Simulation summary

| crystal | space group | system | method | volume [Å³ per atom] |
|---|---|---|---|---|
| cubic Fe5ZnO8 | No. 216 | uniaxial strain ε = +2.4% along [110] | DFT (PBE) | 11 |